Within DFT-r2SCAN, NaLuRhSb (P4<sub>2</sub>22, no. 93) is found to have a density of states within about 0.4 eV of the Fermi level of 0.343 states/eV per atom and an energy relative to the F-43m order of 177.9 meV/atom.

PbZn<sub>4</sub>Se<sub>5</sub> (I-4m2, no. 119) was studied in DFT-r2SCAN, where its density equals 5.630 g/cm³, its mean distance to the nearest neighbour equals 2.512 Å, its lattice constant a equals 4.085 Å, its lattice constant c equals 30.52 Å and its mean distance from the Se site to its first shell of neighbours equals 2.466 Å.